DFT results

DFT-r2SCAN run on Mg2Pb [Fm-3m] finished: calculated band gap = 0.26 eV
r²SCAN+D3 run on rock-salt LaN [Fm-3m] finished: calculated band gap = 0.15 eV